At the rVV10 level, Hf1 Sn2 Te6 [P-3m1] shows a lowest zone-center optical phonon frequency (negative if imaginary) of 13.25 1/cm.
According to DFT-HSE06, ordered In0.5Ga0.5P [Cmmm] (under 1.5 GPa pressure) has a calculated minimum direct band gap of 1.882 eV. Experiment gives In0.5Ga0.5P (alloy, F-43m) at ambient pressure a band gap of 1.85 eV (direct).